Computed values

At the HSEsol level, zirconium tin telluride (ZrSnTe4) in Cmc2_1 shows a formation energy of -0.67 eV per atom. At the HSE06 level, chalcopyrite-type NaPN2 shows a net magnetic moment of 0.00 μB per atom. At the an independent-particle absorption spectrum (r²SCAN, shifted to HSE06's gap) level, Ag2CdSiTe3S in P1 shows a theoretical height of the onset of absorption above the band gap of 0.18 eV, a birefringence at 589 nm of 0.146 and a refractive index at 589 nm of 3.23. At the the Bethe-Salpeter equation for an X-ray absorption spectrum (on r²SCAN's bands) level, zinc beryllium sulfide (Zn4BeS5) in I-4m2 shows a cross-section at the first peak of the Be K edge by the Bethe-Salpeter equation of 10.4 Mb. According to derived from HSE06, and from the Bethe-Salpeter equation (on r²SCAN's bands, from G0W0's gap), with any spin-orbit correction, Pm2O3 in Ia-3 has a photon energy of the first bright exciton, with its try's spin-orbit shift of 5.21 eV. At the r²SCAN level, a (100)-oriented intermetallic Tc8Co surface in I4/mmm shows a surface energy of 2.75 J/m². According to r²SCAN, a (211)-oriented epsilon-Ti2N surface has a work function of 3.36 eV. At the r²SCAN level, ordered NiGe0.75Si0.25 in P2_1/m shows a spin polarisation of the current, negative for the minority spin of 0.00 %, a lowest plasma frequency of any direction of 4.63 eV, a highest plasma frequency of any direction of 5.32 eV, a resistivity times mean free path of 13.7 10⁻¹⁶ Ω m², a resistivity times mean free path, along the best axis of 11.4 10⁻¹⁶ Ω m² and a resistivity times mean free path, along the worst axis of 17.7 10⁻¹⁶ Ω m². According to r²SCAN, Nd6Zn5 in I4/mmm (remark: 4f moments left out; the magnetic order is undecided) has a net magnetic moment of 0.06 μB per atom. According to Boltzmann equation in PET-MAD, on a structure that the potential relaxed and DFT didn't, yttrium sulfide (Y2S3) in C2/m (temperature: 300) has a share of the lattice thermal conductivity that is tunnelling between modes at 300 K by the Boltzmann equation in a learned potential of 5.25 %, a share of the heat-carrying phonons' scattering that is by four-phonon collisions at 300 K by the Boltzmann equation in a learned potential of 6.6 %, a free path beyond which half of the heat is carried at 300 K by the Boltzmann equation in a learned potential of 19.4 nm, a lattice thermal conductivity along a at 300 K by the Boltzmann equation in a learned potential of 2.73 W/(m K), a lattice thermal conductivity along b at 300 K by the Boltzmann equation in a learned potential of 4.96 W/(m K) and a lattice thermal conductivity along c at 300 K by the Boltzmann equation in a learned potential of 1.58 W/(m K). At the PBE0 level, calcium hafnium oxide (Ca2Hf3O8) in C2/m shows a volume of 14.2 Å³ per atom. At the r²SCAN level, calcium nickel silicide (CaNi6Si4) in P-6m2 shows a shear modulus of 72 GPa and a Young's modulus of 190 GPa. In experiments on Ba2YSbO6 (Fm-3m), the static permittivity is 25 (cubic). According to HSE06, double perovskite Ba2YSbO6 has a static dielectric constant of 23.6. At the PBEsol level, magnesium aluminum telluride (MgAl2Te4) in I-4 (temperature: 300) shows a lattice thermal conductivity along c at 300 K by the Boltzmann equation in PBEsol of 3.96 W/(m K). According to r²SCAN, intermetallic MnCuAl2 in I4/mmm has a largest atomic moment of 3.08 μB, a magnetisation of 0.00 T, a size of the spin polarisation at Fermi level of 0.00 % and a lead of parallel spins over the best other order of -165 meV per magnetic atom. According to full matrix elements in PBEsol, on HSE06's bands, cubic AlSb has an electron mobility from full matrix elements of 360 cm²/(V s). At the r²SCAN with independent particles and HSE06's gap, at 532 nm level, strontium zinc oxide (SrZn7O8) in P3m1 (gap: HSE06, wavelength: 532, thickness: 500) shows a refractive index at 532 nm, if that lies below the direct gap of 2.07 and a birefringence at 532 nm, if that lies below the direct gap of 0.022. According to r²SCAN, Sc2TiO5 in Cmcm (temperature: 300) has a lattice thermal conductivity along c at 300 K by the Boltzmann equation in r2SCAN of 9.78 W/(m K). According to r²SCAN+rVV10, CdC6O2N10H8 in P2_1/c has a density of 1.95 g/cm³, an energy above competing phases of 158 meV/atom and a cohesive energy of 4.65 eV/atom. At the r²SCAN level, Heusler LiNi2Ge shows a net magnetic moment of 0.00 μB per atom. At the r²SCAN level, η-W3Co3N shows a net magnetic moment of 0.77 μB per atom. According to r²SCAN with the coupling to phonons, hafnium germanide (Hf3Ge2) in P4/mbm has a Sommerfeld coefficient γ in r2SCAN of 11.21 mJ/(mol K²). According to r²SCAN, strontium niobium selenide (SrNb5Se8) in C2/m has a formation energy of -1.12 eV per atom. At the G0W0@r²SCAN, with spin-orbit coupling where it matters, at 300 K level, ScInTe3 in Cmc21 shows a density-of-states mass of the holes by G0W0 of 0.56 mₑ.